Computed values

| Compound | Symmetry | Method | Formation energy [eV/atom] |
|---|---|---|---|
| Ir2Zr5 | C2/c, monoclinic | DFT-r2SCAN | -0.57 |
| Ga2Cu2PtNi2 | C2/m, monoclinic | DFT-r2SCAN | -0.28 |
| Pt2Ni3Fe3 | Pmmm, orthorhombic | DFT-r2SCAN | -0.24 |
| ZnRhCaGe2 | I-4m2, tetragonal | DFT-r2SCAN | -0.56 |
| Zn2Ag4MgCa | R-3m, rhombohedral | DFT-r2SCAN | -0.13 |
| Al5IrRhLa | Imm2, orthorhombic | DFT-r2SCAN | -0.85 |
| La6YSc | P4/mmm | DFT-r2SCAN | 0.03 |
| LaNpO2Te | Cmcm | DFT-r2SCAN | -3.12 |
| YBaSe2 | R3m, rhombohedral | r²SCAN+rVV10 | -2.15 |
| In3BiNa4O8 | R-3m, rhombohedral | DFT-r2SCAN | -1.73 |
| Tm2DyNa3Te6 | C2/m, monoclinic | r²SCAN+rVV10 | -1.55 |
| ZnIrSr2 | R3m, rhombohedral | r²SCAN+rVV10 | -0.30 |